Simulation summary

compound & space group & system & functional & remark & result \\
\hline
PtSnHfS$_6$ & P3m1 & - & r²SCAN & - & electron effective mass 0.53 electron masses \\
Al$_2$BeTe$_2$Se$_2$ & P1 & - & r²SCAN & - & static dielectric constant 8.7 \\
rhombohedral BiAlO3 & R3c & +6.75% shear strain between [1-100] and [11-20] & r²SCAN+D3(BJ) & without LO-TO splitting & highest zone-center phonon 755 cm⁻¹ \\
Ir$_4$Fe & R$\bar{3}$m & - & r²SCAN & - & lowest optical phonon at the zone centre (negative if imaginary) 59.62 cm⁻¹ \\
In$_2$Ag & Fm$\bar{3}$m & on the lattice of CuIn2 & LDA & - & lowest optical phonon at the zone centre (negative if imaginary) 149.2 cm⁻¹ \\
AgMg2GaSe4 & I-42m & - & PET-OMAD-S (machine-learned potential) & - & bulk modulus 51 GPa \\
MnWB4 & Immm & - & HISS & doubtful & volume 8.7 Å³ per atom \\
VRbOCl$_4$ & C2 & - & SOGGA & doubtful & electron effective mass 2.65 electron masses \\
Zn$_2$Cd$_2$S$_3$Te & R3m & -3% biaxial strain in the (0001) plane, other dimensions held & Stillinger-Weber (force field) & - & lowest optical phonon at the zone centre (negative if imaginary) 50.96 cm⁻¹ \\
B19 MoIr & Pmma & - & HSEsol+SOC & - & density of states within about 0.2 eV of the Fermi level 0.523 states/eV per atom; mean Fermi velocity 6.375 10⁵ m/s \\
W2Co3Cu & R-3m & - & PBEsol+SOC & - & theoretical band gap 0.00 eV \\
A15 IrV$_3$ & - & - & r²SCAN & without LO-TO splitting & highest zone-center phonon 345 cm⁻¹ \\
AlRhPd$_2$ & P4/mmm & - & PET-OMat-S (machine-learned potential) & - & lowest optical phonon at the zone centre (negative if imaginary) 121.3 cm⁻¹ \\
Ag$_2$Ba$_2$IBr$_5$ & Cm & - & PET-OMat-S (machine-learned potential) & - & formation energy -1.53 eV per atom \\
FeBaSO$_6$ & P312 & - & r²SCAN+rVV10 & - & formation energy -1.78 eV per atom \\
Pd6CuAu2Zn3 & Cmmm & - & GGA-PBEsol & - & volume 14.3 Å³ per atom \\
WMoGa$_2$O$_8$F$_2$ & P$\bar{4}$m2 & -1.6% uniaxial strain along [100] & HSE & - & volume 13.2 Å³ per atom \\
ZnHgSe$_2$ & Cm & at 4 GPa & r²SCAN & - & volume 24.3 Å³ per atom \\
Al$_3$AuAs$_2$Se$_2$ & P$\bar{4}$m2 & - & r²SCAN & - & density 5.149 g/cm³; mean distance to the nearest neighbour 2.461 Å; lattice constant a 4.005 Å; lattice constant c 11.78 Å; mean distance from the Au site to its 4 nearest neighbours 2.612 Å \\
Ga$_4$SrBa$_3$Si$_4$ & P$\bar{6}$m2 & -2.25% uniaxial strain along [0001] & GGA-PBEsol & without LO-TO splitting & highest zone-center phonon 351 cm⁻¹ \\
CuCaO$_2$ & P4/mmm & -1% uniaxial strain along [100] & SevenNet-0 (machine-learned potential) & - & lowest optical phonon at the zone centre (negative if imaginary) 107.7 cm⁻¹ \\
NiAg4Sn & C2/m & - & MACE-MPA-0 (machine-learned potential) & doubtful: it relaxed to a cell whose proportions differ from the given one's by over 8% & shear modulus (Hill average) 20.84 GPa; Young's modulus (Hill average) 57.58 GPa; Poisson's ratio (Hill average) 0.382; longitudinal speed of sound in a polycrystal 3.365 km/s; transverse speed of sound in a polycrystal 1.473 km/s; elastic Debye temperature 190.6 K \\
W$_2$SrBa$_2$O$_9$ & R$\bar{3}$m & +1.12% shear strain between [1-100] and [0001] & r²SCAN & - & theoretical band gap 3.13 eV \\
Pd$_2$La$_2$PSbO$_2$ & P4mm & - & GGA-PBEsol & - & lowest optical phonon at the zone centre (negative if imaginary) 52.02 cm⁻¹ \\
RhCoO$_4$ & P2/m & - & vdW-DF2 & doubtful & volume 11.7 Å³ per atom \\
Hg$_3$CdMgS$_5$ & R3m & - & r²SCAN+SOC & doubtful: it includes the strain energy of another functional's geometry & formation energy -0.64 eV per atom \\
Zn$_4$BeS$_3$Se$_2$ & R3m & - & vdW-DF2 & - & volume 21.8 Å³ per atom \\
LiKS & P$\bar{6}$m2 & - & GGA-PBEsol & - & volume 22.3 Å³ per atom \\
Sr2HgF6 & Immm & - & r²SCAN+D3(BJ)-ATM & - & volume 15.4 Å³ per atom \\
Na2Li2SrP2 & R-3m & - & r²SCAN+D3(BJ)-ATM & - & formation energy -0.85 eV per atom \\
Au$_2$MgSrGe$_2$ & P$\bar{3}$m1 & - & MS0 & - & density of states within about 0.2 eV of the Fermi level 0.346 states/eV per atom \\
TaKN$_2$ & I$\bar{4}$2d & - & vdW-DF2 & - & lowest optical phonon at the zone centre (negative if imaginary) 82.91 cm⁻¹ \\